Computed values

crystal, space group, system, theory, remark, result, observed
Cu₂HgO₄, "P1̄, no. 2", -, DFT-r2SCAN, -, total magnetic moment per atom 0.00 μ_B/atom, -
CdGa2S4, C2/m, -, DFT-r2SCAN, -, density 3.95 g/cm^3; E_coh 3.38 eV atom⁻¹, "CdGa2S4 (tetragonal chalcopyrite type, I-4): density 3.94 g/cm³ (directly measured)"
MoAs₂O₇, "P2₁/c, no. 14", -, r2SCAN+U+rVV10, -, ΔEf -1.54 eV atom⁻¹, -
alpha-iron (110) surface, -, slab: large, RPBE, -, O adsorption energy (RPBE) -0.719 eV, -
La₁₂Ga₂₀O₄₇Se (11̄1) surface, "P1, no. 1", -, DFT-r2SCAN, -, specific surface energy 1.10 J m-2, -
CuHg₃Cd₈Te₁₂, "P1, no. 1", -, r2SCAN+rVV10, -, total magnetic moment per atom 0.00 μ_B/atom, -
Ru₅Rh₄, "I4/mmm, no. 139", -, DFT-r2SCAN, -, density 12.43 g/cm^3; energy relative to competing phases 42 meV/atom; E_coh 5.88 eV atom⁻¹; density of states at the Fermi level 0.87 per eV per atom, -
monoclinic dysprosium oxide, -, As interstitial (Asᵢ), DFT-r2SCAN, 4f moments left out, V(host + one As atom) − V(host) 26.3 Å3; change in the cell's net magnetic moment due to a single arsenic interstitial 1 μ_B, -